First-principles data

compound; symmetry; case; theory; primary knock-on atom (PKA) kinetic energy Ek at a simulation time of 36.75 fs [eV]; primary knock-on atom (PKA) kinetic energy Ek at a simulation time of 55.16 fs [eV]; primary knock-on atom (PKA) kinetic energy Ek at a simulation time of 83.64 fs [eV]
Si; Fd-3m; recoiling Si atom, bonded to 4 Si, 144-atom cell at 0 K, kicked along [-1 0.03 0.54], 40° from pointing at a bonded neighbour, on a line that passes 1.1 Å from the Si atom 3.7 Å ahead, one trajectory after a recoil of 24.8 eV; r2SCAN molecular dynamics; 0.71; 0.15; 0.04